Calculated properties

When the band of the antisymmetric C-H stretch of CH3 bonded to Pt (4 modes per cell) at the reacting site after the step Pt(MeCp)Me3 → Pt(MeCp)Me2* + Me* on Ir(111) with no preadsorbed species (1.0 nm² cell) is calculated with DFT-PBEsol (remark: such values missed their lab check in r2SCAN+rVV10; other bonds also changed, which the equation doesn't show; the product may have lower forms), the mean harmonic wavenumber weighted by IR intensity is 3039 cm^-1.

We ran r2SCAN+rVV10 on a gain peak (mostly the O-H stretch of OH bonded to Si; the lower in wavenumber of 2 such) in the infrared difference spectrum (after less before, reacting groups only, field normal to the surface, 20 cm-1 line width) of the step O-H* + O-Ru(C5H5)* → (O)2Ru* + CpH (earlier: RuCp2 binds at O-H and loses Cp as CpH) on amorphous SiO2 surface with 4.1 OH groups per nm² (1.5 nm² cell) (remark: such values missed their lab check in r2SCAN+rVV10; one small patch, and a learned potential made the glass; the product may have lower forms) and found that its vibrational frequency in the harmonic approximation is 3827 cm^-1.

We ran r2SCAN+rVV10 on the band of the antisymmetric Ru-O stretch of O bonded to two Ru (one mode per cell) at the reacting site after the step RuO4 → RuO3* + O* on bare Ru(0001) (1.0 nm² cell) (remark: such values missed their lab check in r2SCAN+rVV10; the product may have lower forms) and found that its vibrational frequency in the harmonic approximation is 485 cm^-1.

When the band of the rock of CH3 bonded to C (the higher in wavenumber of 2 such; 2 modes per cell) at the reacting site after the step Ru(dmbd)(CO)3 → Ru(dmbd)(CO)2* + CO (dmbd = 2,3-dimethylbutadiene) on β-Si3N4(0001) with 6.0 NH2 and 6.0 NH per nm² (1.5 nm² cell) is calculated with r2SCAN+rVV10 (remark: such values missed their lab check in r2SCAN+rVV10; the product may have lower forms), the mean harmonic wavenumber weighted by IR intensity is 1049 cm^-1 and the harmonic vibrational frequency upon H-to-D isotopic substitution is 870 cm^-1.

When a boron–arsenic defect pair (BGa–AsN) in wurtzite GaN (P6_3mc) (charge 0, Cs symmetry, local vibrational mode: the 2nd highest of 5) is calculated with RPBE at r2SCAN's lattice (remark: may lie within the host's longitudinal optical band), the vibrational frequency in the harmonic approximation is 770 cm^-1.

We ran HSE06 at r2SCAN's lattice on Ga on Al's site next to interstitial H in wurtzite AlN (P63mc) (charge -1, Cs symmetry, local vibrational mode: the 3rd highest of 3) and found that its vibrational frequency in the harmonic approximation is 1375 cm^-1.

We ran r2SCAN+rVV10 on the band of the antisymmetric C-H stretch of CH3 bonded to Si (6 modes per cell) at the reacting site before the step O-SiMe3* + TiCl4 → O-TiCl3* + SiMe3Cl (earlier: SiMe3(NMe2) binds at O-H and loses NMe2 as HNMe2) on α-Al2O3(0001) (hydroxylated, bridging OH: 15.3 nm⁻²) (1.4 nm² cell) (remark: such values missed their lab check in r2SCAN+rVV10) and found that its mean harmonic wavenumber weighted by IR intensity is 3082 cm^-1, its anharmonic wavenumber ν̃_anh (Morse approximation) is 2953 cm^-1 and its harmonic vibrational frequency upon H-to-D isotopic substitution is 2279 cm^-1.

When the band of the bend of NH bonded to two Hf and Mo (the lower in wavenumber of 2 such; one mode per cell) at the reacting site after the step N-H* + MoO2Cl2 → N-MoO2Cl* + HCl on monoclinic HfO2(001) surface after amination, with 3.8 bridging NH2 per nm² and 3.8 bridging OH per nm² (1.1 nm² cell) is calculated with r2SCAN+rVV10 (remark: such values missed their lab check in r2SCAN+rVV10; the product may have lower forms), the vibrational frequency in the harmonic approximation is 707 cm^-1.

When the band of the Si-B stretch of BH2 bonded to Ge and Si (one mode per cell) at the reacting site after the step BH3(g) → BH2* + H* (at the two atoms of one dimer (bare Si and bare Ge)) on Si(001)-(2×1) slab with the remaining surface sites passivated by hydrogen (2.4 nm² cell) is calculated with r2SCAN+rVV10 (remark: other bonds also changed, which the equation doesn't show; the product may have lower forms), the vibrational frequency in the harmonic approximation is 487 cm^-1 and the harmonic vibrational frequency upon H-to-D isotopic substitution is 463 cm^-1.

We ran DFT-PBEsol on the band of the bend of SiH bonded to three Mo (the higher in wavenumber of 2 such; one mode per cell) at the reacting site after the step SiH3(NiPr2) → SiH3* + NiPr2* on Mo(110) with no preadsorbed species (1.1 nm² cell) (remark: such values missed their lab check in r2SCAN+rVV10; the product may have lower forms) and found that its vibrational frequency in the harmonic approximation is 630 cm^-1.

We ran DFT-PBEsol on a hydrogen–sulfur defect pair (H_i–S_Ge) in diamond-cubic Ge (at the measured lattice, charge +1, C3v symmetry, local vibrational mode: the 2nd highest of 3, a bend or wag of H across its bond to Ge, 2-fold degenerate) (remark: the cell may be too small) and found that its harmonic vibrational frequency (64-site supercell, single k-point) is 523 cm^-1.

We ran DFT-PBEsol on the band of the Mo-O stretch of O bonded to Mo and Pt (one mode per cell) at the reacting site after the step MoO2Cl2 → MoO2Cl* + Cl* on Pt(111) with no preadsorbed species (1.1 nm² cell) (remark: such values missed their lab check in r2SCAN+rVV10; the product may have lower forms) and found that its vibrational frequency in the harmonic approximation is 786 cm^-1.